GFN1-xTB (tight binding) predicts that TaSi4C5 in P3m1, trigonal (+1.5% biaxial strain in the (0001) plane) has a density of states within about 0.2 eV of the Fermi level of 0.333 states/eV per atom, an energy relative to the unstrained cell of 6.354 meV/atom and a mean in-plane stress, positive in tension of 5.856 GPa. PBE predicts that PtPd2 in I4/mmm (-2% uniaxial strain along [100]) has a density of states within about 0.2 eV of the Fermi level of 2.092 states/eV per atom, an energy relative to the unstrained cell of 3.533 meV/atom and a uniaxial stress, positive in tension of -3.879 GPa.